Calculated properties

Calculations on the twinned slab bounded by two (111) twin boundaries three interplanar spacings apart in gallium arsenide (GaAs) [F-43m, #216] (for the pair of bounding faces) with LDA on r2SCAN geometries yield a step in an electron's potential energy across the fault (going towards the cation face) of -0.007 eV.
Calculations on the four-layer cubic inclusion on (0001) in indium arsenide (InAs) [P63mc, #186] (for the pair of bounding faces) with LDA on r2SCAN geometries yield a step in an electron's potential energy across the fault (going towards the cation face) of -0.022 eV.
Calculations on the (111) intrinsic stacking fault in gallium phosphide (GaP) [F-43m, #216] (3% out-of-plane tensile strain, with work against the resulting constant stress counted in the energy) with HSE06 on r2SCAN geometries yield a step in an electron's potential energy across the fault (going towards the cation face) of 0.005 eV.
With HSE06 on r2SCAN geometries, we obtain for the twin lamella three spacings thick on (111) in GaSb [F-43m] (both faces together) a step in an electron's potential energy across the fault (going towards the cation face) of -0.016 eV.